Computed values

## methylated a-SiO₂ slab modeling SiOCH, bearing 2.8 Si-CH₃ groups and 1.4 OH groups per nm², reaction OH* + CF3COOH → O2CCF3* + H2O, 1.45 nm² supercell
optB88-vdW//r2SCAN+rVV10 results
remark: r2SCAN+rVV10 missed its lab check on barriers; one patch of a glass that a learned potential made; the slab may have a lower form
activation barrier (from the adsorbed state): 1.03 eV
transition-state energy (relative to the separated reactants): 0.15 eV

## dimer-reconstructed Si(100)-(2×1) surface with each dimer atom capped by one Cl, etch step (*Ge)SiCl3 + *Ge-Cl → *Ge-*Ge + SiCl4(g) (SiCl4 leaving, with a neighbour's Cl; once the site has reacted with 2 Cl2; Ge in place of three of the site's Si neighbours), 1.18 nm² surface cell
HSE06-D3(BJ)//r2SCAN+rVV10 with a ωB97M-V cluster correction results
remark: r2SCAN+rVV10 missed its lab check on barriers; includes the strain of a crowded layer
activation barrier: 0.50 eV